| Compound | Symmetry | Method | Result |
|---|---|---|---|
| CaYFe$_2$Ni$_2$Ge$_2$Si$_2$ | P-4m2, No. 115 | DFT-r2SCAN | density 5.82 g/cm³; energy above competing phases 65 meV/atom; cohesive energy 4.75 eV/atom; states at Fermi level 0.64 per eV per atom |
| Ti$_3$V$_2$Si$_3$ | P6$_3$/mcm, No. 193 | DFT-PBE | density 4.75 g/cm³; energy above competing phases -50 meV/atom; cohesive energy 5.79 eV/atom; states at Fermi level 0.82 per eV per atom |
| CoMoO(PO4) | Pnma, No. 62 | r²SCAN+U | density 4.67 g/cm³; energy above competing phases 11 meV/atom |
| Ni$_5$Be$_2$Al | P4/mmm, No. 123 | DFT-r2SCAN | density 7.16 g/cm³; energy above competing phases 16 meV/atom; cohesive energy 4.73 eV/atom; states at Fermi level 0.61 per eV per atom |
| Fe$_7$O$_8$ | P-1, No. 2 | r²SCAN+U | density 5.44 g/cm³; energy above competing phases 73 meV/atom |
| RbCrO$_2$ | I-42d, No. 122 | DFT-r2SCAN | density 4.30 g/cm³; energy above competing phases 159 meV/atom; cohesive energy 4.38 eV/atom |
| LiV$_2$B$_6$ | P6/mmm, No. 191 | DFT-r2SCAN | density 3.90 g/cm³; cohesive energy 5.93 eV/atom; states at Fermi level 0.24 per eV per atom |
| NaV2O4 | Pmm2 | r²SCAN+U | density 3.78 g/cm³; energy above competing phases 43 meV/atom |